Relaxed structures from a DFT study of an O vacancy near the interface of amorphous Y2O3 on amorphous SiO2

They can include metastable forms and reference structures, such as a clean host or a free molecule. Learned potentials proposed many of the starting structures, and made any amorphous part.

A periodic cell (O129Si35Y40, charge +1, net moment 1 μB), relaxed in r2SCAN:
204
Lattice="11 0 0 0 11 0 0 0 24.2653" pbc="T T T"
Si 1.254 5.896 0.163
Y 9.1 6.665 0.395
O 10.409 2.273 0.524
O 10.812 5.233 0.505
Y 7.33 9.613 0.454
Si 4.283 0.839 0.623
O 1.252 7.434 0.714
O 6.981 7.519 0.662
O 8.752 0.235 1.019
O 2.435 5.212 1.045
O 5.66 0.183 1.099
Y 5.14 6.647 1.141
O 5.534 4.537 1.209
O 9.185 8.543 1.44
O 3.288 1.534 1.734
O 7.954 3.033 1.677
O 3.846 8.357 1.683
O 0.797 0.064 1.879
Y 3.753 3.705 2.052
Y 10.069 3.915 2.235
O 8.648 5.774 2.308
Y 7.164 1.056 2.635
O 6.92 9.626 2.631
Y 2.111 7.058 2.804
Y 10.164 9.96 2.763
O 5.551 2.638 3.084
Y 7.678 7.675 3.118
Y 6.933 4.385 3.197
O 5.905 6.409 3.284
Y 1.865 1.048 3.457
O 0.462 2.822 3.564
Y 4.84 9.426 3.589
O 3.335 5.154 3.658
O 0.788 8.626 3.745
O 0.537 5.743 3.787
O 8.899 0.486 3.965
O 8.77 3.756 4.391
O 9.067 8.721 4.446
O 3.36 10.761 4.436
O 6.092 0.334 4.483
O 3.427 7.904 4.451
O 2.928 2.518 4.883
Y 1.675 4.333 5.013
Y 10.491 7.205 4.985
Y 9.972 2.022 5.124
Y 5.054 2.133 5.143
Y 4.6 6.163 5.168
O 6.321 8.352 5.234
O 0.674 0.34 5.311
O 6.006 4.255 5.404
Y 2.053 9.336 5.429
Y 7.626 10.193 5.377
O 9.238 6.176 6.412
Y 7.955 4.421 6.538
O 2.94 5.45 6.545
O 0.481 3.023 6.561
Y 2.105 1.44 6.743
O 8.357 2.111 6.726
O 0.684 7.965 6.681
O 4.336 1.515 7.193
O 4.128 8.2 7.384
O 6.537 10.42 7.416
Y 6.332 8.005 7.463
O 2.174 10.379 7.526
O 6.699 5.899 7.958
Y 2.334 7.008 8.002
Y 0.067 9.825 8.192
O 8.914 8.841 8.325
Y 7.366 1.202 8.361
Y 9.902 6.696 8.412
Y 4.296 10.298 8.399
Y 10.973 3.367 8.648
O 9.073 4.509 8.668
Y 4.238 2.958 8.817
O 0.846 5.355 8.789
O 2.088 2.223 8.925
O 0.533 8.095 9.238
O 6.435 2.989 9.294
O 5.825 8.787 9.534
O 4.611 1.112 9.905
Y 7.219 4.976 9.861
O 0.553 10.764 10.204
O 2.744 7.05 10.315
Y 7.816 9.105 10.274
O 7.812 0.304 10.381
O 8.569 6.9 10.381
O 3.144 9.793 10.361
O 3.586 4.177 10.638
Y 2.503 0.861 10.805
Y 1.623 5.28 10.808
O 0.201 3.418 10.959
O 5.484 6.021 11.079
Y 1.265 8.693 11.133
Y 4.54 8.104 11.182
Y 9.862 0.725 11.257
Y 6.107 1.603 11.532
O 10.938 6.546 11.551
O 9.775 9.462 11.645
Si 4.647 4.79 11.741
Si 9.352 6.428 11.738
O 8.715 4.922 11.902
O 8.261 2.311 12.087
O 5.682 3.637 12.12
O 6.409 9.149 12.347
O 0.823 1.443 12.434
Si 0.482 3.006 12.516
O 4.077 0.994 12.558
O 2.997 8.474 12.822
Si 8.689 3.613 12.919
O 3.678 5.47 12.94
O 1.647 4.049 13.009
O 8.874 7.38 12.987
Si 9.512 8.872 13.133
O 10.201 3.339 13.441
O 6.192 0.326 13.839
O 10.987 8.724 13.8
Si 6.859 9.791 13.764
O 8.506 9.943 13.817
Si 2.387 5.22 13.896
Si 4.526 0.542 14.024
O 1.338 6.464 14.011
O 7.799 4.04 14.171
Si 3.412 8.668 14.361
O 4.054 10.117 14.573
Si 0.828 7.779 14.843
O 4.444 7.519 14.893
O 6.802 6.31 15.147
O 6.566 8.934 15.106
O 4.057 1.599 15.151
O 2.109 8.606 15.32
O 2.683 4.8 15.409
Si 7.321 4.824 15.486
Si 5.895 7.553 15.63
O 0.064 4.287 15.967
O 6.082 3.994 16.089
O 10.943 7.487 16.145
O 1.928 2.615 16.49
Si 1.611 4.184 16.466
O 8.563 4.865 16.538
Si 3.31 1.798 16.577
O 9.345 2.345 16.812
Si 9.801 3.891 16.916
O 2.845 0.433 17.29
O 6.844 1.715 17.277
O 5.778 7.499 17.259
Si 5.887 3.046 17.369
O 4.332 2.671 17.467
O 9.065 8.507 17.633
Si 10.555 7.897 17.665
Si 8.368 1.583 17.862
O 1.696 4.977 17.879
O 4.158 9.362 17.952
O 8.93 0.093 18.077
O 6.776 9.741 18.077
Si 5.567 8.702 18.336
O 0.529 8.952 18.415
O 10.315 4.068 18.455
Si 8.323 9.662 18.482
O 10.607 6.574 18.555
Si 3.431 10.662 18.569
O 6.331 3.865 18.696
Si 0.392 5.203 18.851
O 4.481 0.668 19.273
O 8.355 2.302 19.317
O 2.381 10.172 19.69
Si 7.164 3.209 19.925
O 5.596 8.437 19.938
Si 1.108 9.208 19.915
O 8.458 9.303 20.07
O 0.861 5.223 20.381
Si 4.996 1.135 20.727
O 6.146 2.268 20.749
O 1.424 7.809 20.692
O 0.04 10.028 20.826
O 7.766 4.367 20.854
O 3.3 5.98 21.029
Si 1.728 6.297 21.232
O 8.395 6.908 21.298
Si 5.445 9.2 21.393
O 5.645 10.816 21.365
O 3.755 1.782 21.534
Si 8.28 8.511 21.451
O 5.896 6.086 21.592
Si 7.447 5.66 21.763
O 4.139 8.821 22.147
Si 4.415 5.772 22.186
O 6.877 8.857 22.216
Si 10.684 10.021 22.41
O 4.494 4.162 22.545
O 9.402 8.965 22.573
Si 3.699 2.763 22.825
O 1.355 6.11 22.789
O 10.21 0.464 23.012
O 8.01 1.832 23.334
O 7.794 5.274 23.291
O 0.991 9.753 23.266
O 2.281 2.767 23.503
O 4.077 6.611 23.5
O 4.79 2.136 23.947
Y 2.861 8.703 23.893
Y 6.816 3.412 24.078
O 3.302 10.883 24.073
Y 1.229 0.942 24.244
Si 9.269 1.321 24.153

A periodic cell (O129Si35Y40, charge +2), relaxed in r2SCAN:
204
Lattice="11 0 0 0 11 0 0 0 24.2653" pbc="T T T"
Si 1.274 5.856 0.16
O 10.402 2.203 0.486
O 10.823 5.188 0.48
Y 9.077 6.592 0.473
Y 7.285 9.532 0.48
Si 4.282 0.806 0.643
O 1.262 7.389 0.719
O 6.963 7.426 0.751
O 8.728 0.162 0.956
O 5.657 0.147 1.118
O 2.433 5.152 1.054
Y 5.107 6.581 1.211
O 5.541 4.48 1.282
O 9.157 8.481 1.446
O 3.838 8.314 1.722
O 3.291 1.506 1.757
O 7.983 3.005 1.771
O 0.805 0.035 1.864
Y 3.751 3.673 2.111
Y 10.117 3.808 2.098
O 8.688 5.676 2.442
Y 7.151 1.01 2.64
O 6.878 9.561 2.645
Y 10.161 9.913 2.715
Y 2.091 7.047 2.825
O 5.536 2.606 3.143
Y 7.635 7.623 3.162
Y 6.935 4.306 3.328
O 5.902 6.315 3.365
Y 1.838 1.032 3.457
O 0.36 2.773 3.581
O 3.282 5.156 3.68
Y 4.841 9.419 3.668
O 8.912 0.438 3.843
O 0.505 5.705 3.786
O 0.756 8.589 3.762
O 9.058 8.7 4.418
O 6.126 0.312 4.509
O 3.386 7.921 4.49
O 3.363 10.789 4.496
O 2.857 2.521 4.883
O 8.421 3.445 4.889
Y 1.614 4.33 5.031
Y 10.421 7.152 4.955
Y 9.945 1.862 5.147
Y 4.97 2.03 5.154
Y 4.538 6.155 5.196
O 0.677 0.295 5.287
O 6.281 8.322 5.294
Y 1.994 9.358 5.437
Y 7.712 10.186 5.392
O 5.784 4.234 5.561
O 9.038 6.258 6.407
O 2.8 5.565 6.548
O 0.39 2.999 6.594
O 9.007 0.483 6.75
Y 7.702 4.537 6.73
O 0.494 7.996 6.69
Y 2.027 1.469 6.784
O 4.194 1.488 7.215
O 6.326 10.501 7.426
Y 6.3 8.12 7.52
O 4.03 8.34 7.474
O 1.978 10.43 7.552
Y 10.678 10.081 7.848
Y 2.218 7.144 7.961
O 6.606 6.001 8.141
Y 7.607 0.941 8.341
Y 9.849 6.809 8.349
O 8.595 8.871 8.333
Y 4.195 10.405 8.372
O 6.699 3.038 8.547
Y 4.418 3.034 8.679
Y 10.96 3.333 8.694
O 9.078 4.52 8.662
O 0.766 5.496 8.799
O 2.165 2.332 8.987
O 10.215 1.053 9.201
O 0.282 8.519 9.25
O 5.774 8.945 9.625
Y 7.262 4.92 9.899
O 4.766 1.302 9.959
O 8.598 6.864 10.328
O 2.666 7.196 10.281
Y 7.759 9.049 10.405
O 2.89 10.104 10.423
O 7.716 0.275 10.496
O 3.596 4.298 10.51
Y 1.613 5.334 10.74
Y 2.728 1.177 10.893
O 0.131 3.572 10.987
O 5.487 6.174 11.079
Y 1.254 8.711 11.108
Y 9.73 0.942 11.233
Y 4.515 8.169 11.193
Y 6.164 1.53 11.639
O 5.823 3.723 11.635
Si 4.678 4.871 11.6
O 10.989 6.661 11.558
Si 9.404 6.529 11.703
O 10.096 9.748 11.671
O 8.229 2.486 11.961
O 8.784 5.058 12.044
O 0.856 1.487 12.251
O 6.354 9.219 12.395
Si 0.485 3.044 12.481
O 4.165 1.146 12.679
O 8.867 7.668 12.757
O 3.037 8.508 12.829
Si 8.706 3.681 12.936
O 3.762 5.377 12.917
O 1.671 4.038 12.994
Si 9.647 9.065 13.087
O 10.188 3.228 13.435
O 8.547 10.084 13.705
Si 6.908 9.829 13.789
O 6.248 0.368 13.914
Si 2.45 5.196 13.873
O 0.019 8.717 13.859
O 1.42 6.461 13.985
Si 4.589 0.595 14.132
O 7.743 3.974 14.168
Si 3.472 8.688 14.366
O 4.088 10.153 14.583
O 4.545 7.56 14.853
Si 0.896 7.753 14.86
O 6.87 6.297 15.129
O 6.702 8.932 15.113
O 4.139 1.626 15.272
O 2.178 8.583 15.331
O 2.739 4.769 15.382
Si 7.347 4.803 15.505
Si 5.982 7.557 15.621
O 0.124 4.24 15.926
O 6.11 4.011 16.152
O 0.027 7.422 16.16
Si 1.662 4.195 16.464
O 8.635 4.827 16.489
O 1.998 2.636 16.576
Si 3.371 1.817 16.696
O 9.399 2.307 16.81
Si 9.867 3.85 16.892
O 5.84 7.484 17.243
O 6.9 1.725 17.313
O 2.889 0.435 17.355
Si 5.95 3.057 17.442
O 4.396 2.682 17.586
O 9.134 8.509 17.599
Si 10.61 7.868 17.669
O 1.722 5.047 17.84
Si 8.429 1.565 17.887
O 4.206 9.331 17.93
O 8.973 0.07 18.102
O 6.828 9.71 18.079
Si 5.613 8.677 18.337
O 10.386 4.044 18.422
O 0.61 8.904 18.408
Si 8.375 9.628 18.485
O 10.603 6.558 18.581
Si 3.49 10.614 18.598
O 6.435 3.875 18.75
Si 0.429 5.202 18.843
O 4.566 0.59 19.3
O 8.446 2.288 19.338
O 2.449 10.111 19.718
O 5.622 8.414 19.939
Si 1.165 9.157 19.919
Si 7.249 3.17 19.97
O 8.5 9.221 20.061
O 0.915 5.185 20.366
O 6.22 2.205 20.745
O 1.475 7.762 20.7
Si 5.066 1.082 20.751
O 0.082 9.978 20.808
O 7.835 4.297 20.938
O 3.348 5.931 21.052
Si 1.776 6.249 21.236
O 8.44 6.837 21.321
Si 5.491 9.152 21.412
O 5.701 10.767 21.415
O 3.821 1.746 21.537
Si 8.327 8.441 21.453
O 5.938 6.035 21.613
Si 7.486 5.606 21.808
Si 4.458 5.729 22.214
O 4.192 8.771 22.18
O 6.924 8.785 22.223
Si 10.712 9.966 22.388
O 4.538 4.119 22.58
O 9.455 8.897 22.559
Si 3.727 2.72 22.83
O 1.392 6.063 22.791
O 10.21 0.411 22.968
O 8.012 1.844 23.336
O 1.017 9.719 23.257
O 7.799 5.238 23.351
O 2.292 2.709 23.473
O 4.117 6.563 23.532
Y 2.886 8.661 23.907
O 4.798 2.098 23.972
Si 9.262 1.247 24.104
Y 6.807 3.385 24.131
O 3.308 10.844 24.093
Y 1.242 0.887 24.212

A periodic cell (O129Si35Y40, charge +2), relaxed in r2SCAN:
204
Lattice="11 0 0 0 11 0 0 0 24.2653" pbc="T T T"
Y 1.294 0.849 0.036
Si 1.296 5.865 0.173
Y 9.153 6.593 0.416
Y 7.381 9.556 0.441
O 10.87 5.163 0.508
Si 4.368 0.772 0.648
O 10.49 2.187 0.613
O 7.028 7.455 0.664
O 1.269 7.388 0.763
O 5.791 0.161 1.025
O 8.821 0.147 1.094
O 2.494 5.187 1.052
Y 5.18 6.589 1.141
O 5.602 4.479 1.23
O 9.212 8.467 1.483
O 8.05 2.945 1.713
O 3.384 1.406 1.811
O 3.862 8.253 1.764
O 0.865 10.931 1.922
Y 3.794 3.602 1.962
Y 10.165 3.844 2.275
O 8.717 5.712 2.357
O 6.864 9.538 2.625
Y 7.22 0.901 2.704
Y 2.148 6.966 2.831
Y 10.212 9.856 2.817
O 5.642 2.511 3.04
Y 7.692 7.617 3.098
Y 7.012 4.292 3.172
O 5.933 6.326 3.302
Y 1.918 0.888 3.522
O 0.506 2.686 3.635
O 3.343 4.964 3.688
O 0.55 5.549 3.728
Y 4.869 9.273 3.74
O 0.791 8.481 3.821
O 8.938 0.335 4.059
O 8.85 3.674 4.462
O 9.062 8.605 4.467
O 6.182 0.192 4.649
O 3.428 7.709 4.55
O 3.373 10.594 4.57
O 2.977 2.385 4.913
Y 10.447 6.994 4.915
Y 1.649 4.143 4.979
Y 5.13 2.056 5.08
Y 4.654 5.926 5.11
Y 9.969 1.88 5.205
O 6.079 4.156 5.315
O 6.289 8.266 5.335
O 0.712 0.264 5.368
Y 2.038 9.159 5.553
Y 7.735 10.02 5.569
O 9.111 6.199 6.434
Y 7.976 4.331 6.511
O 0.5 2.914 6.578
O 0.774 7.442 6.609
Y 2.223 1.392 6.767
O 8.145 1.949 6.792
O 3.285 5.044 6.878
O 4.652 1.826 7.248
O 3.885 8.186 7.398
Y 5.982 7.818 7.478
O 2.148 10.359 7.544
O 6.682 10.02 7.76
O 6.408 5.67 7.934
Y 2.316 6.791 8.02
Y 6.667 1.214 8.23
Y 10.041 6.791 8.319
O 9.256 8.986 8.251
Y 4.149 3.572 8.453
O 9.074 4.438 8.608
Y 0.191 10.061 8.576
Y 10.961 3.218 8.683
O 2.248 2.396 8.805
O 0.887 5.272 8.857
Y 3.871 9.93 8.903
O 0.723 8.111 9.234
O 10.576 1.058 9.39
O 6.151 3.035 9.484
O 5.582 8.483 9.68
Y 7.276 4.895 9.781
Y 7.694 9.293 9.799
O 4.597 0.735 9.878
O 8.517 6.997 10.194
O 7.649 0.413 10.259
O 2.082 10.299 10.28
O 2.887 7.075 10.402
O 3.491 3.943 10.734
Y 2.558 1.345 10.817
Y 1.608 5.266 10.852
O 0.216 3.508 11.001
Y 9.593 0.963 11.239
O 5.55 5.61 11.19
Y 1.363 8.522 11.291
Y 5.985 1.603 11.426
O 10.898 6.604 11.42
O 10.031 9.685 11.389
Y 4.84 7.639 11.536
Si 9.3 6.585 11.571
O 8.088 2.575 11.889
Si 4.557 4.508 11.872
O 8.675 5.103 11.884
O 6.409 9.119 12.316
O 0.742 1.469 12.383
O 3.98 0.962 12.532
Si 0.408 3.026 12.551
O 5.356 3.352 12.557
O 8.893 7.643 12.747
O 3.177 8.583 12.739
Si 8.588 3.763 12.852
O 3.572 5.497 12.874
Si 9.614 9.092 12.855
O 1.558 4.051 13.123
O 10.057 3.311 13.382
O 8.569 10.177 13.476
O 0.052 8.837 13.615
Si 6.928 9.88 13.635
O 6.206 0.387 13.696
Si 2.31 5.284 13.9
O 1.297 6.57 13.871
Si 4.552 0.614 13.98
O 7.727 4.142 14.127
Si 3.515 8.77 14.307
O 4.118 10.207 14.619
O 4.612 7.64 14.745
Si 0.83 7.898 14.736
O 6.765 9.056 15.028
O 4.148 1.678 15.116
O 6.909 6.424 15.12
O 2.173 8.633 15.196
O 2.639 4.997 15.429
Si 7.335 4.913 15.483
Si 6.033 7.699 15.568
O 0.083 4.332 15.976
O 10.938 7.682 16.039
O 6.095 4.132 16.132
O 1.993 2.679 16.349
Si 3.366 1.862 16.526
Si 1.634 4.231 16.464
O 8.597 4.907 16.503
O 9.376 2.383 16.827
Si 9.817 3.932 16.924
O 6.87 1.795 17.244
O 5.822 7.639 17.18
O 2.879 0.51 17.254
O 4.353 2.746 17.44
Si 5.91 3.123 17.373
Si 10.582 7.976 17.606
O 9.075 8.546 17.624
Si 8.381 1.619 17.863
O 1.737 4.925 17.92
O 4.182 9.445 17.958
O 8.955 0.129 18.079
O 6.801 9.819 18.124
Si 5.588 8.775 18.329
O 10.699 6.607 18.408
O 0.538 9.011 18.404
O 10.305 4.124 18.467
Si 8.354 9.698 18.5
Si 3.438 10.747 18.555
O 6.334 3.889 18.735
Si 0.415 5.236 18.84
O 4.46 0.77 19.276
O 8.346 2.305 19.33
O 2.381 10.241 19.664
O 5.605 8.427 19.917
Si 1.133 9.248 19.905
Si 7.165 3.213 19.954
O 8.502 9.285 20.075
O 0.839 5.3 20.381
Si 4.992 1.151 20.747
O 1.477 7.845 20.666
O 6.146 2.284 20.798
O 0.067 10.034 20.849
O 7.795 4.353 20.883
O 3.316 5.978 21.042
Si 1.751 6.336 21.233
O 8.412 6.893 21.345
O 5.637 10.801 21.317
Si 5.455 9.186 21.38
Si 8.305 8.501 21.46
O 3.76 1.754 21.608
O 5.917 6.055 21.635
Si 7.471 5.635 21.804
Si 4.425 5.753 22.203
O 4.167 8.792 22.159
O 6.894 8.863 22.206
Si 10.73 9.983 22.435
O 4.47 4.147 22.578
O 9.425 8.954 22.59
O 1.385 6.146 22.8
Si 3.715 2.74 22.891
O 10.288 0.413 23.088
O 7.829 5.218 23.325
O 1.045 9.681 23.273
O 8.089 1.741 23.395
O 4.096 6.593 23.521
O 2.331 2.726 23.644
Y 2.904 8.647 23.925
O 4.817 2.131 24.014
Y 6.898 3.322 24.113
O 3.377 10.823 24.102
Si 9.34 1.247 24.238

A periodic cell (O129Si35Y40, charge +1, net moment 1 μB), relaxed in r2SCAN:
204
Lattice="11 0 0 0 11 0 0 0 24.2653" pbc="T T T"
Si 1.272 5.856 0.16
O 10.415 2.222 0.495
O 10.816 5.202 0.485
Y 9.067 6.602 0.486
Y 7.294 9.552 0.485
Si 4.292 0.831 0.628
O 1.274 7.393 0.712
O 6.964 7.442 0.738
O 8.735 0.184 0.948
O 2.426 5.14 1.05
O 5.675 0.191 1.104
Y 5.112 6.596 1.214
O 5.53 4.491 1.283
O 9.162 8.499 1.442
O 3.293 1.535 1.73
O 3.845 8.332 1.706
O 7.986 3.024 1.772
O 0.825 0.043 1.867
Y 10.122 3.829 2.123
Y 3.752 3.692 2.152
O 8.682 5.697 2.449
O 6.879 9.582 2.631
Y 7.164 1.03 2.654
Y 10.178 9.925 2.721
Y 2.095 7.059 2.829
O 5.54 2.619 3.151
Y 7.632 7.646 3.178
Y 6.932 4.327 3.343
O 5.898 6.339 3.356
Y 1.863 1.052 3.461
O 0.378 2.786 3.577
O 3.282 5.191 3.684
Y 4.858 9.441 3.676
O 8.932 0.451 3.832
O 0.501 5.713 3.78
O 0.769 8.601 3.752
O 9.07 8.714 4.412
O 6.147 0.337 4.518
O 3.398 7.947 4.464
O 3.386 10.81 4.493
O 2.884 2.551 4.873
O 8.437 3.442 4.874
Y 1.617 4.348 5.046
Y 10.434 7.173 4.964
Y 9.97 1.861 5.154
Y 4.994 2.058 5.182
Y 4.532 6.194 5.216
O 0.715 0.314 5.264
O 6.301 8.34 5.265
Y 2.011 9.373 5.441
Y 7.735 10.209 5.411
O 5.809 4.275 5.518
O 9.055 6.259 6.395
O 2.773 5.616 6.518
O 0.409 3.003 6.597
O 9.055 0.467 6.723
Y 7.712 4.548 6.725
O 0.506 8.044 6.668
Y 2.046 1.471 6.802
O 4.203 1.5 7.221
O 4.049 8.33 7.415
O 6.393 10.509 7.427
Y 6.325 8.125 7.503
O 1.993 10.428 7.557
Y 10.712 10.058 7.896
Y 2.21 7.178 7.985
O 6.624 6.017 8.104
O 8.648 8.86 8.333
Y 7.692 0.982 8.36
Y 9.845 6.79 8.369
Y 4.253 10.39 8.38
O 6.69 3.045 8.54
Y 10.939 3.329 8.709
O 9.069 4.54 8.653
Y 4.403 2.963 8.789
O 0.766 5.49 8.782
O 2.14 2.262 9.016
O 10.027 1.186 9.14
O 0.324 8.427 9.217
O 5.792 8.906 9.58
Y 7.236 4.929 9.887
O 4.746 1.229 9.982
O 2.666 7.183 10.273
O 8.575 6.873 10.355
Y 7.76 9.05 10.389
O 3.094 9.948 10.383
O 7.715 0.261 10.487
O 3.578 4.321 10.513
Y 1.595 5.354 10.738
Y 2.617 1.002 10.901
O 0.132 3.574 10.987
O 5.496 6.16 11.066
Y 1.223 8.758 11.092
Y 9.828 0.833 11.204
Y 4.484 8.196 11.155
Y 6.17 1.476 11.643
O 5.815 3.685 11.575
Si 4.685 4.863 11.589
O 10.948 6.623 11.57
O 9.891 9.581 11.639
Si 9.366 6.471 11.723
O 8.277 2.368 12.049
O 8.72 4.982 11.96
O 0.833 1.539 12.354
O 6.37 9.207 12.397
Si 0.471 3.094 12.501
O 4.144 1.071 12.673
O 3.038 8.513 12.843
Si 8.696 3.647 12.927
O 3.818 5.355 12.946
O 8.849 7.503 12.892
O 1.678 4.089 12.975
Si 9.577 8.948 13.106
O 10.199 3.37 13.468
O 0.016 8.703 13.808
Si 6.895 9.797 13.809
O 8.539 9.985 13.796
O 6.245 0.343 13.93
Si 2.481 5.206 13.869
O 1.457 6.475 13.999
Si 4.582 0.563 14.131
O 7.711 3.984 14.139
Si 3.455 8.683 14.38
O 4.099 10.13 14.63
Si 0.889 7.768 14.836
O 4.485 7.528 14.906
O 6.83 6.282 15.147
O 6.636 8.911 15.134
O 4.135 1.614 15.262
O 2.145 8.623 15.332
O 2.747 4.757 15.381
Si 7.332 4.791 15.487
Si 5.937 7.533 15.642
O 0.128 4.245 15.935
O 6.106 3.985 16.143
O 0.007 7.444 16.137
Si 1.669 4.19 16.457
O 8.626 4.814 16.468
O 1.996 2.628 16.576
Si 3.369 1.807 16.682
O 9.405 2.304 16.817
Si 9.865 3.853 16.885
O 6.902 1.714 17.322
O 5.826 7.463 17.27
O 2.886 0.429 17.353
Si 5.947 3.043 17.437
O 4.395 2.665 17.582
O 9.128 8.51 17.6
Si 10.609 7.879 17.651
O 1.73 5.035 17.84
Si 8.433 1.566 17.893
O 4.199 9.322 17.938
O 8.97 0.07 18.115
O 6.822 9.704 18.079
Si 5.609 8.671 18.345
O 10.374 4.058 18.419
O 0.6 8.919 18.403
Si 8.369 9.626 18.486
O 10.618 6.567 18.559
Si 3.488 10.611 18.596
O 6.429 3.871 18.741
Si 0.431 5.207 18.831
O 4.572 0.58 19.296
O 8.449 2.298 19.34
O 2.444 10.115 19.717
O 5.623 8.421 19.949
Si 1.154 9.168 19.915
Si 7.247 3.179 19.965
O 8.497 9.22 20.062
O 0.912 5.196 20.357
Si 5.066 1.087 20.744
O 6.223 2.208 20.738
O 1.452 7.772 20.699
O 0.078 9.998 20.804
O 7.824 4.317 20.926
O 3.341 5.964 21.046
Si 1.765 6.26 21.235
O 8.439 6.847 21.338
Si 5.491 9.161 21.418
O 5.699 10.778 21.42
O 3.816 1.759 21.51
Si 8.327 8.452 21.46
O 5.932 6.053 21.616
Si 7.477 5.616 21.814
Si 4.448 5.747 22.211
O 4.19 8.778 22.18
O 6.924 8.8 22.227
Si 10.716 9.987 22.389
O 4.519 4.135 22.552
O 9.457 8.92 22.557
Si 3.72 2.732 22.807
O 1.382 6.057 22.786
O 10.222 0.435 22.966
O 8.035 1.878 23.326
O 1.022 9.734 23.254
O 2.28 2.713 23.435
O 7.79 5.238 23.352
O 4.107 6.571 23.534
O 4.799 2.112 23.937
Y 2.89 8.674 23.916
Si 9.274 1.273 24.105
O 3.322 10.857 24.085
Y 1.253 0.903 24.222
Y 6.807 3.389 24.152
